With PBEsol, we obtain for Zn3Se2Te [Imm2] a speed of sound (shear waves, polycrystal) of 2.213 km/s and an elastic Debye temperature θ_D of 254.7 K.

Calculations on PbSb2SnO6 [R3] with r2SCAN yield a speed of sound (shear waves, polycrystal) of 1.640 km/s and an elastic Debye temperature θ_D of 206.5 K.

Calculations on Ag3Au3TaNbS8 [C222] with PET-MAD-S 1.6 (machine-learned potential) yield a speed of sound (shear waves, polycrystal) of 1.576 km/s and an elastic Debye temperature θ_D of 174.8 K.

With PBEsol, we obtain for InGaSe2 [Pmn21] a speed of sound (shear waves, polycrystal) of 1.948 km/s and an elastic Debye temperature θ_D of 223.8 K.

Calculations on NbV3Au2 [P-1] with PBEsol yield a speed of sound (shear waves, polycrystal) of 2.238 km/s and an elastic Debye temperature θ_D of 303.4 K.

Calculations on LuSc3Ti2Co6 [Cm] with MACE-MPA-0 (machine-learned potential) yield a speed of sound (shear waves, polycrystal) of 2.680 km/s and an elastic Debye temperature θ_D of 363.1 K.

With PBEsol, we obtain for titanium monoselenide (TiSe) [P4/mmm] a speed of sound (shear waves, polycrystal) of 3.979 km/s and an elastic Debye temperature θ_D of 520.9 K.

Calculations on Ga2AlPAs2 [P3m1] with PBEsol yield a speed of sound (shear waves, polycrystal) of 3.184 km/s and an elastic Debye temperature θ_D of 376.5 K.

Calculations on SrAg2SiS4 [I222] with PBEsol yield a speed of sound (shear waves, polycrystal) of 2.071 km/s and an elastic Debye temperature θ_D of 250.5 K.

With HSE12s, we obtain for Cd3SbClI2 [Pm] a speed of sound (shear waves, polycrystal) of 1.223 km/s and an elastic Debye temperature θ_D of 120.0 K.

Calculations on K3Na6AsP2 [Immm] with PET-OMat-S (machine-learned potential) yield a speed of sound (shear waves, polycrystal) of 2.267 km/s and an elastic Debye temperature θ_D of 258.2 K.

With r2SCAN, we obtain for InGaAl2N4 [Cm] a speed of sound (shear waves, polycrystal) of 4.388 km/s and an elastic Debye temperature θ_D of 637.0 K.